Relaxed structures from a DFT study of a Si dangling bond (backed by three Si) near the interface of Al2O3 on Si(001)

They can include metastable forms and reference structures, such as a clean host or a free molecule. Learned potentials proposed many of the starting structures, and made any amorphous part.

A reaction's end (Al54H5O93Si104, charge -1), relaxed in r2SCAN:
256
Lattice="10.8885 0 0 0 10.8885 0 0.0498 0.3116 31.9149" pbc="T T T"
O 1.367 4.13 0.101
O 4.002 7.031 0.102
Si 8.389 2.564 0.534
Si 5.998 10.388 0.513
Si 10.777 0.499 0.567
Si 0.212 5.255 0.569
Si 5.048 5.837 0.557
Si 3.034 8.21 0.716
Si 7.677 8.687 0.732
Si 2.483 3.09 0.774
H 9.976 10.178 0.836
Si 6.886 1.309 1.831
Si 1.389 6.913 1.823
Si 9.526 4.142 1.909
Si 6.718 6.886 1.854
Si 4.05 4.258 2.003
Si 4.287 9.64 2.014
Si 1.361 1.482 2.07
Si 8.893 9.029 2.672
Si 5.502 2.781 3.156
Si 8.161 5.563 3.192
Si 2.815 0.084 3.279
Si 2.688 5.609 3.335
Si 0.069 8.199 3.26
Si 8.14 0.167 3.439
Si 10.839 2.832 3.376
Si 5.515 8.234 3.395
Si 4.129 1.489 4.625
Si 6.827 4.169 4.567
Si 9.533 6.908 4.597
Si 1.399 9.611 4.604
Si 1.351 4.209 4.686
Si 4.072 6.93 4.697
Si 6.837 9.625 4.734
Si 9.523 1.489 4.751
Si 0.035 0.08 5.995
Si 5.403 0.099 6.04
Si 2.746 2.832 5.977
Si 8.141 2.856 6.034
Si 5.464 5.527 5.967
Si 10.855 5.524 6.028
Si 2.711 8.28 6.031
Si 8.22 8.254 6.005
Si 4.101 4.189 7.34
Si 1.384 1.458 7.352
Si 6.791 1.467 7.378
Si 9.519 4.18 7.404
Si 1.35 6.902 7.368
Si 6.827 6.897 7.35
Si 4.051 9.635 7.402
Si 9.565 9.62 7.366
Si 2.706 0.097 8.749
Si 8.197 0.105 8.706
Si 5.44 2.844 8.718
Si 10.887 2.803 8.722
Si 2.743 5.548 8.7
Si 8.172 5.557 8.74
Si 0.02 8.282 8.731
Si 5.452 8.262 8.709
Si 1.37 4.187 10.049
Si 4.085 1.473 10.058
Si 9.537 1.452 10.114
Si 6.813 4.191 10.086
Si 4.103 6.897 10.085
Si 9.531 6.947 10.074
Si 1.349 9.634 10.123
Si 6.835 9.626 10.055
Si 5.492 0.14 11.38
Si 2.712 2.811 11.405
Si 10.902 5.577 11.386
Si 2.729 8.254 11.436
Si 8.148 2.818 11.454
Si 5.506 5.575 11.46
Si 8.18 8.287 11.458
Si 10.875 10.979 11.507
Si 4.13 4.141 12.706
Si 9.509 4.255 12.724
Si 4.152 9.649 12.687
Si 1.371 1.481 12.825
Si 1.348 6.899 12.8
Si 6.804 1.443 12.854
Si 6.873 6.933 12.873
Si 9.483 9.64 12.885
Si 2.796 5.488 14.019
Si 10.816 2.91 14.072
Si 5.499 8.391 14.12
Si 2.825 10.953 14.074
Si 5.422 2.827 14.173
Si 8.246 5.541 14.243
Si 10.846 8.24 14.193
Si 8.122 11.002 14.305
Si 4.117 6.943 15.274
Si 1.416 4.168 15.375
Si 1.402 9.646 15.389
Si 9.476 1.631 15.541
Si 6.793 4.167 15.541
Si 4.079 1.436 15.564
Si 9.566 6.907 15.71
Si 6.735 9.647 15.741
Si 0.442 0.588 16.437
Si 2.148 2.264 16.573
Si 2.645 8.114 16.628
Si 5.654 5.872 16.654
Si 0.497 5.783 16.769
Si 7.933 2.716 17.04
Si 5.573 0.408 17.103
Si 7.939 8.063 17.05
O 1.552 6.993 17.207
O 6.82 6.858 17.336
O 6.946 1.369 17.521
H 4.845 5.328 17.762
O 3.586 8.715 17.787
H 0.14 0.312 17.871
O 2.216 2.349 18.239
O 0.417 5.013 18.218
O 8.491 8.731 18.415
O 8.263 3.352 18.468
O 5.182 0.366 18.748
Al 1.1 3.626 19.239
Al 1.624 0.853 19.277
O 1.541 10.025 19.276
Al 7.019 0.895 19.405
Al 3.741 8.291 19.448
O 2.546 4.685 19.544
O 8.784 0.621 19.595
O 5.446 7.652 19.569
O 0.356 2.061 19.671
Al 1.192 6.055 19.721
O 5.475 4.711 19.817
O 7.952 5.641 19.84
Al 8.654 9.649 19.93
Al 6.29 6.195 19.968
O 2.273 7.479 20.008
Al 7.619 3.803 20.13
O 10.717 7.211 20.073
O 6.587 2.304 20.317
Al 0.88 8.785 20.343
O 6.914 10.181 20.335
Al 4.442 0.206 20.426
O 2.901 1.055 20.507
Al 3.942 4.441 20.54
Al 9.835 1.627 20.608
O 0.354 4.682 20.59
Al 9.142 6.66 20.684
O 4.293 9.399 20.722
O 10.195 9.642 20.78
Al 6.041 8.708 20.978
O 9.081 3.162 21.139
O 8.109 8.131 21.085
O 4.156 3.052 21.601
O 6.129 6.665 21.736
O 5.232 0.748 21.93
O 10.627 0.954 22.019
O 6.95 4.083 22.04
O 3.438 5.51 21.971
Al 2.845 1.916 22.051
Al 5.868 2.519 22.055
Al 10.461 4.465 22.134
O 1.399 9.227 22.094
O 9.111 5.716 22.213
O 1.566 3.123 22.39
Al 10.664 10.06 22.494
Al 4.68 6.491 22.709
O 6.248 9.153 22.741
O 7.388 1.692 22.894
Al 8.238 8.47 22.884
Al 6.696 10.948 22.888
Al 8.348 3.143 22.952
Al 2.205 4.667 22.955
O 0.75 5.625 23.05
Al 7.255 5.604 23.076
O 4.011 7.98 23.241
O 10.027 8.328 23.161
O 8.387 10.246 23.22
O 2.194 0.885 23.304
O 10.094 3.191 23.421
Al 2.461 8.792 23.383
Al 0.454 1.827 23.487
O 5.319 2.765 23.941
O 5.524 5.602 23.94
Al 0.051 7.022 23.928
O 7.688 7.169 23.947
O 10.775 10.851 24.221
O 7.982 4.378 24.293
Al 5.014 9.197 24.262
O 3.028 4.185 24.424
O 5.774 10.849 24.488
O 1.502 7.865 24.552
Al 4.799 4.246 24.682
O 3.238 9.774 24.702
Al 9.159 10.527 24.813
Al 2.181 0.461 25.06
Al 5.12 1.451 25.064
O 1.077 2.086 25.266
O 10.281 6.196 25.337
O 3.484 1.59 25.636
Al 8.899 5.099 25.579
Al 7.433 7.713 25.638
O 5.741 8.309 25.627
O 8.578 9.088 25.666
Al 2.367 3.167 25.818
O 8.568 0.657 26.148
Al 2.039 8.484 26.171
O 7.76 6.136 26.444
O 1.471 10.256 26.406
O 5.914 2.065 26.531
O 4.58 4.42 26.451
O 1.893 4.93 26.592
O 3.507 7.488 26.733
O 9.917 4.263 26.782
Al 0.311 5.8 26.893
Al 3.465 5.756 27.025
O 0.823 7.573 27.144
Al 7.389 1.422 27.163
Al 8.258 9.81 27.331
Al 5.231 8.167 27.408
O 7.282 8.341 27.644
O 2.847 2.929 27.655
Al 4.799 2.933 27.658
Al 0.47 10.911 27.734
O 9.969 9.791 27.896
Al 9.709 3.025 27.971
O 7.998 2.705 28.15
Al 7.65 6.646 28.173
O 7.095 10.939 28.203
O 10.673 1.579 28.302
O 5.698 6.611 28.277
O 4.721 9.497 28.342
Al 10.669 8.206 28.443
O 9.457 6.971 28.543
Al 1.946 4.285 28.72
O 0.539 5.322 28.657
O 4.513 1.425 28.777
O 3.371 5.34 28.794
Al 2.781 1.628 28.917
O 5.662 3.846 28.92
O 1.906 11.013 28.867
Al 5.5 10.801 29.125
O 8.001 5.282 29.291
Al 5.035 5.449 29.415
Al 7.332 3.69 29.525
O 9.946 3.585 29.642
Al 9.854 5.477 29.619
O 1.711 2.822 29.775
O 0.606 8.732 29.804
Al 0.054 2.193 30.14
Al 1.516 10.031 30.33
O 5.73 10.893 30.845
O 0.612 0.605 30.96
O 5.51 5.509 31.045
O 7.574 3.166 31.129
O 10.332 6.029 31.182
H 8.396 8.738 31.33
O 2.655 9.58 31.487
H 3.298 2.713 31.608
O 9.838 2.025 31.815

A reaction's end (Al54H5O93Si104, charge -1), relaxed in r2SCAN:
256
Lattice="10.8885 0 0 0 10.8885 0 0.0498 0.3116 31.9149" pbc="T T T"
O 9.787 1.696 0.004
O 1.477 4.241 0.021
O 4.054 7.079 0.107
Si 7.846 8.647 0.309
Si 6.099 10.338 0.444
Si 0.258 5.29 0.523
Si 5.158 5.934 0.545
Si 8.385 2.567 0.569
Si 10.697 0.407 0.711
Si 2.584 3.186 0.701
Si 3.074 8.249 0.718
Si 6.87 1.293 1.818
Si 1.395 6.965 1.803
Si 6.867 7.056 1.782
Si 9.41 9.639 1.808
Si 9.575 4.174 1.875
Si 1.446 1.541 1.958
Si 4.131 4.345 1.979
Si 4.361 9.686 1.973
Si 5.538 2.826 3.131
Si 8.198 5.618 3.13
Si 0.014 8.334 3.13
Si 2.868 0.143 3.215
Si 8.229 0.115 3.319
Si 0.019 2.854 3.316
Si 2.722 5.659 3.304
Si 5.565 8.257 3.347
Si 6.867 4.226 4.517
Si 9.568 6.962 4.538
Si 1.416 9.673 4.52
Si 4.171 1.535 4.582
Si 1.393 4.249 4.634
Si 9.564 1.496 4.665
Si 4.117 6.971 4.66
Si 6.89 9.641 4.684
Si 0.079 0.128 5.944
Si 5.5 5.563 5.93
Si 5.503 0.156 5.973
Si 2.783 2.873 5.952
Si 8.2 2.898 5.959
Si 0.027 5.619 5.956
Si 2.745 8.341 5.961
Si 8.255 8.284 5.995
Si 1.42 1.499 7.316
Si 6.859 1.524 7.337
Si 4.143 4.229 7.31
Si 9.564 4.25 7.325
Si 6.855 6.923 7.32
Si 1.402 6.971 7.327
Si 4.116 9.686 7.325
Si 9.616 9.67 7.326
Si 2.763 0.143 8.697
Si 8.244 0.148 8.675
Si 0.04 2.864 8.67
Si 5.485 2.885 8.686
Si 2.784 5.595 8.665
Si 8.214 5.592 8.704
Si 0.061 8.328 8.703
Si 5.489 8.307 8.669
Si 4.127 1.513 10.027
Si 1.409 4.233 10.017
Si 9.571 6.984 10.043
Si 6.872 9.67 10.024
Si 9.579 1.508 10.075
Si 6.855 4.229 10.059
Si 4.142 6.942 10.055
Si 1.402 9.677 10.084
Si 5.527 0.177 11.356
Si 2.749 2.851 11.377
Si 8.183 2.856 11.433
Si 0.049 5.614 11.361
Si 5.54 5.611 11.433
Si 2.768 8.294 11.414
Si 8.214 8.322 11.429
Si 0.035 0.141 11.466
Si 4.165 4.178 12.69
Si 9.545 4.291 12.704
Si 4.188 9.688 12.669
Si 1.408 1.521 12.803
Si 6.835 1.482 12.833
Si 1.385 6.933 12.777
Si 6.907 6.966 12.848
Si 9.523 9.682 12.846
Si 2.825 5.519 14.007
Si 10.845 2.941 14.057
Si 5.531 8.421 14.101
Si 2.858 10.992 14.058
Si 5.452 2.86 14.165
Si 8.275 5.57 14.225
Si 10.879 8.276 14.164
Si 8.152 0.146 14.278
Si 4.151 6.973 15.262
Si 1.443 4.192 15.365
Si 1.438 9.675 15.367
Si 9.498 1.659 15.526
Si 6.829 4.193 15.538
Si 4.099 1.472 15.562
Si 9.597 6.943 15.685
Si 6.765 9.681 15.723
Si 0.462 0.606 16.416
Si 2.159 2.286 16.576
Si 5.686 5.901 16.647
Si 2.673 8.139 16.618
Si 0.518 5.807 16.756
Si 7.97 8.097 17.034
Si 5.586 0.43 17.102
Si 7.952 2.727 17.05
O 1.574 7.017 17.167
O 6.848 6.9 17.299
O 6.959 1.383 17.52
H 0.151 0.316 17.846
H 4.89 5.356 17.764
O 3.593 8.722 17.8
O 2.192 2.359 18.241
O 0.426 5.04 18.203
O 8.515 8.747 18.405
O 8.286 3.349 18.481
O 5.182 0.377 18.742
Al 1.606 0.855 19.286
Al 1.052 3.631 19.251
O 1.499 10.03 19.285
Al 7.014 0.884 19.418
Al 3.735 8.267 19.458
O 8.776 0.608 19.61
O 2.493 4.673 19.599
O 5.437 7.621 19.599
O 0.334 2.054 19.68
O 5.412 4.705 19.826
Al 1.158 6.053 19.751
O 7.922 5.615 19.868
Al 8.643 9.631 19.942
Al 6.259 6.159 20.037
O 2.25 7.475 20.005
O 10.691 7.213 20.096
Al 7.635 3.777 20.154
O 6.578 2.298 20.32
O 6.903 10.158 20.32
Al 4.427 0.206 20.43
Al 0.859 8.785 20.363
O 2.881 1.05 20.517
Al 9.828 1.598 20.634
Al 3.901 4.431 20.579
O 0.261 4.688 20.57
Al 9.127 6.627 20.715
O 4.28 9.396 20.711
O 10.171 9.63 20.81
Al 6.024 8.705 20.986
O 8.085 8.106 21.099
O 9.071 3.13 21.168
O 4.13 3.034 21.627
O 6.105 6.627 21.787
O 5.232 0.729 21.927
O 10.619 0.931 22.044
O 3.41 5.501 22.005
Al 2.795 1.923 22.061
Al 5.848 2.501 22.073
O 6.929 4.06 22.056
O 1.38 9.215 22.119
Al 10.452 4.428 22.154
O 9.089 5.683 22.242
O 1.511 3.138 22.357
Al 10.638 10.034 22.525
O 6.22 9.14 22.75
Al 4.655 6.467 22.761
O 7.37 1.67 22.908
Al 8.21 8.444 22.905
Al 6.673 10.933 22.917
Al 8.328 3.12 22.979
Al 2.178 4.651 22.981
O 0.725 5.611 23.061
Al 7.226 5.574 23.11
O 10 8.3 23.188
O 8.363 10.222 23.243
O 2.17 0.915 23.343
O 3.983 7.962 23.27
Al 2.431 8.775 23.419
Al 0.418 1.795 23.532
O 10.072 3.164 23.454
O 5.293 2.729 23.964
O 5.489 5.562 23.988
Al 10.906 6.989 23.965
O 7.653 7.148 23.969
O 10.748 10.826 24.246
O 7.952 4.343 24.314
Al 4.983 9.184 24.287
O 2.997 4.107 24.416
O 5.749 10.833 24.512
O 1.467 7.849 24.586
Al 4.751 4.199 24.717
O 3.218 9.785 24.701
Al 9.128 10.507 24.843
Al 2.16 0.453 25.101
Al 5.081 1.428 25.099
O 1.044 2.059 25.306
O 10.242 6.152 25.365
Al 8.866 5.051 25.608
O 3.454 1.583 25.719
Al 7.391 7.676 25.665
O 5.698 8.28 25.65
O 8.523 9.072 25.693
Al 2.307 3.178 25.871
O 8.575 0.663 26.161
Al 1.988 8.425 26.224
O 7.707 6.083 26.449
O 1.444 10.213 26.436
O 4.474 4.342 26.491
O 1.84 4.935 26.502
O 5.884 2.051 26.555
O 9.866 4.207 26.82
O 3.46 7.429 26.769
Al 0.275 5.731 26.927
Al 3.366 5.694 27.08
Al 7.357 1.382 27.161
O 0.789 7.511 27.19
Al 5.173 8.096 27.425
Al 8.213 9.739 27.373
Al 4.718 2.864 27.684
O 7.253 8.265 27.668
O 2.709 2.91 27.755
Al 0.414 10.843 27.757
O 9.928 9.71 27.94
Al 9.681 2.956 28.006
O 7.01 10.874 28.147
O 7.965 2.628 28.199
Al 7.612 6.571 28.185
O 10.634 1.506 28.336
O 5.649 6.532 28.271
O 4.668 9.415 28.374
O 9.447 6.851 28.507
Al 10.627 8.122 28.491
O 4.418 1.347 28.747
O 0.53 5.204 28.681
O 3.31 5.273 28.864
O 1.805 10.923 28.935
Al 2.691 1.534 28.953
O 5.597 3.771 28.962
Al 1.907 4.18 28.962
Al 5.439 10.744 29.117
O 7.965 5.205 29.296
Al 5.001 5.396 29.437
Al 7.278 3.624 29.549
Al 9.818 5.387 29.624
O 9.921 3.497 29.688
O 1.647 2.662 29.929
O 0.574 8.585 29.869
H 8.477 0.627 30.098
Al 10.841 2.05 30.22
H 8.773 10.878 30.347
Al 1.411 9.933 30.391
O 5.689 10.944 30.823
O 5.545 5.54 31.044
O 0.414 0.416 31.053
O 7.567 3.145 31.16
O 10.328 6.001 31.153
H 3.451 2.879 31.534
O 2.647 9.591 31.487

A reaction's end (Al54H5O93Si104, charge -1), relaxed in HSE06:
256
Lattice="10.8885 0 0 0 10.8885 0 0.0498 0.3116 31.9149" pbc="T T T"
H 8.812 0.104 0.052
O 1.412 4.207 0.121
O 3.968 7.076 0.153
Si 10.28 0.364 0.521
Si 8.423 2.663 0.521
Si 6.03 10.401 0.522
Si 0.22 5.282 0.569
Si 5.042 5.9 0.561
Si 7.738 8.711 0.742
Si 2.463 3.09 0.781
Si 2.993 8.254 0.76
Si 6.942 1.329 1.798
Si 1.223 1.415 1.887
Si 9.529 4.207 1.936
Si 1.375 6.927 1.868
Si 6.739 6.941 1.888
Si 4.071 4.268 1.984
Si 9.56 9.549 1.969
Si 4.285 9.691 2.01
Si 5.527 2.788 3.137
Si 2.752 0.153 3.201
Si 8.152 5.587 3.222
Si 8.235 0.08 3.323
Si 10.867 2.821 3.315
Si 2.708 5.607 3.333
Si 0.036 8.213 3.294
Si 5.494 8.264 3.393
Si 4.12 1.501 4.568
Si 1.354 4.203 4.647
Si 6.825 4.174 4.567
Si 9.528 6.898 4.642
Si 1.417 9.642 4.584
Si 9.542 1.474 4.685
Si 4.083 6.933 4.695
Si 6.869 9.632 4.698
Si 0.056 0.105 5.969
Si 5.462 0.135 5.976
Si 2.76 2.847 5.96
Si 8.171 2.852 5.993
Si 5.474 5.536 5.963
Si 10.892 5.552 6.011
Si 2.735 8.308 6.011
Si 8.221 8.275 6.034
Si 1.405 1.474 7.334
Si 4.11 4.203 7.33
Si 6.831 6.9 7.347
Si 6.819 1.491 7.357
Si 9.541 4.194 7.365
Si 1.376 6.935 7.356
Si 4.108 9.658 7.354
Si 9.592 9.655 7.352
Si 2.747 0.119 8.712
Si 8.218 0.129 8.695
Si 0.027 2.826 8.7
Si 5.46 2.864 8.702
Si 2.764 5.569 8.69
Si 8.198 5.566 8.719
Si 0.04 8.307 8.719
Si 5.475 8.284 8.698
Si 4.109 1.491 10.042
Si 1.392 4.208 10.036
Si 6.859 9.647 10.045
Si 9.56 1.48 10.096
Si 6.835 4.209 10.07
Si 4.124 6.92 10.072
Si 9.556 6.961 10.056
Si 1.386 9.656 10.097
Si 5.517 0.162 11.365
Si 2.736 2.831 11.39
Si 8.17 2.842 11.44
Si 0.04 5.598 11.37
Si 5.528 5.596 11.444
Si 2.755 8.278 11.424
Si 8.205 8.304 11.442
Si 0.023 0.119 11.48
Si 4.154 4.163 12.693
Si 9.534 4.277 12.706
Si 4.178 9.673 12.673
Si 1.396 1.504 12.814
Si 6.825 1.47 12.836
Si 1.375 6.919 12.783
Si 6.897 6.952 12.856
Si 9.516 9.664 12.855
Si 2.82 5.509 14.007
Si 10.837 2.931 14.056
Si 5.525 8.412 14.102
Si 2.855 10.982 14.06
Si 5.447 2.854 14.162
Si 8.275 5.563 14.224
Si 10.875 8.264 14.167
Si 8.149 11.026 14.273
Si 4.15 6.959 15.261
Si 1.434 4.186 15.358
Si 1.438 9.664 15.363
Si 9.497 1.649 15.519
Si 6.829 4.19 15.526
Si 4.099 1.467 15.554
Si 9.595 6.935 15.685
Si 6.766 9.679 15.714
Si 0.468 0.602 16.402
Si 2.156 2.283 16.559
Si 5.697 5.899 16.641
Si 2.674 8.129 16.61
Si 0.518 5.803 16.755
Si 7.955 2.73 17.034
Si 7.974 8.101 17.024
Si 5.6 0.436 17.087
O 1.57 7.014 17.152
O 6.852 6.908 17.284
O 6.972 1.384 17.503
H 0.16 0.319 17.833
H 4.919 5.347 17.765
O 3.592 8.711 17.791
O 2.189 2.364 18.222
O 0.442 5.044 18.206
O 8.521 8.759 18.389
O 8.28 3.357 18.461
O 5.199 0.391 18.723
Al 1.078 3.638 19.246
Al 1.621 0.868 19.283
O 1.51 10.046 19.286
Al 7.032 0.903 19.401
Al 3.736 8.283 19.452
O 8.79 0.621 19.6
O 2.515 4.681 19.595
O 5.435 7.628 19.612
O 0.353 2.065 19.677
Al 1.171 6.059 19.744
O 5.425 4.719 19.827
O 7.929 5.629 19.856
Al 8.654 9.645 19.924
Al 6.269 6.172 20.042
O 2.254 7.488 19.997
Al 7.64 3.791 20.136
O 10.701 7.217 20.087
O 6.587 2.312 20.306
O 6.916 10.176 20.297
Al 4.453 0.23 20.407
Al 0.867 8.795 20.353
O 2.91 1.075 20.498
Al 9.839 1.616 20.622
Al 3.917 4.443 20.58
O 0.296 4.689 20.573
Al 9.131 6.648 20.697
O 4.294 9.424 20.686
O 10.179 9.639 20.798
Al 6.032 8.736 20.966
O 9.075 3.145 21.144
O 8.091 8.124 21.08
O 4.152 3.049 21.629
O 6.127 6.631 21.789
O 5.247 0.748 21.912
O 10.628 0.944 22.031
O 6.946 4.073 22.046
O 3.428 5.513 22.005
Al 2.831 1.921 22.055
Al 5.87 2.516 22.062
Al 10.459 4.462 22.143
O 1.388 9.222 22.106
O 9.103 5.707 22.221
O 1.552 3.132 22.373
Al 10.654 10.052 22.511
O 6.232 9.16 22.728
Al 4.674 6.484 22.755
O 7.385 1.688 22.894
Al 8.224 8.462 22.885
Al 6.684 10.951 22.905
Al 8.344 3.141 22.953
Al 2.195 4.659 22.976
O 0.743 5.625 23.05
Al 7.24 5.593 23.096
O 4 7.986 23.25
O 10.013 8.321 23.17
O 8.368 10.235 23.239
O 2.187 0.897 23.315
O 10.09 3.183 23.417
Al 2.446 8.795 23.402
Al 0.449 1.821 23.498
Al 0.043 7.018 23.942
O 5.319 2.747 23.965
O 5.508 5.581 23.98
O 7.671 7.168 23.951
O 10.76 10.843 24.233
O 7.987 4.373 24.293
Al 4.997 9.199 24.272
O 3.016 4.153 24.426
O 5.747 10.849 24.486
O 1.489 7.869 24.565
Al 4.775 4.218 24.707
O 3.223 9.78 24.708
Al 9.148 10.505 24.83
Al 2.163 0.468 25.082
Al 5.099 1.442 25.092
O 1.073 2.085 25.267
O 10.281 6.186 25.344
Al 8.898 5.096 25.58
Al 7.418 7.706 25.646
O 5.727 8.31 25.632
O 3.466 1.593 25.672
O 8.574 9.067 25.68
Al 2.352 3.172 25.851
O 8.54 0.62 26.165
Al 2.027 8.469 26.194
O 7.745 6.122 26.43
O 1.475 10.255 26.445
O 4.523 4.364 26.476
O 5.884 2.028 26.57
O 1.88 4.922 26.563
O 3.494 7.459 26.746
O 9.909 4.255 26.779
Al 0.306 5.771 26.908
Al 3.429 5.725 27.058
Al 7.37 1.393 27.185
O 0.822 7.548 27.155
Al 8.251 9.79 27.346
Al 5.212 8.138 27.411
O 7.277 8.314 27.645
O 2.785 2.903 27.721
Al 4.756 2.889 27.698
Al 0.454 10.893 27.774
O 9.963 9.76 27.916
Al 9.713 3.001 27.954
O 7.995 2.689 28.137
Al 7.642 6.619 28.158
O 7.082 10.913 28.224
O 10.677 1.574 28.281
O 5.682 6.575 28.256
Al 10.661 8.169 28.448
O 4.723 9.464 28.355
O 9.466 6.916 28.504
O 0.554 5.28 28.668
O 4.463 1.384 28.806
Al 1.936 4.231 28.827
O 3.358 5.297 28.825
O 5.651 3.813 28.945
Al 2.729 1.578 28.974
O 1.83 10.978 28.972
Al 5.484 10.769 29.145
O 7.981 5.277 29.289
Al 5.038 5.429 29.419
Al 7.342 3.675 29.513
O 9.918 3.574 29.611
Al 9.847 5.449 29.611
O 0.576 8.636 29.837
O 1.674 2.758 29.867
Al 10.88 2.183 30.219
Al 1.344 10 30.421
O 5.732 10.867 30.862
O 0.257 0.469 30.953
O 5.499 5.594 31.045
O 7.565 3.212 31.137
O 10.322 6.002 31.178
H 8.205 8.63 31.277
H 3.338 2.796 31.607
O 2.529 9.613 31.563
O 9.98 2.332 31.881
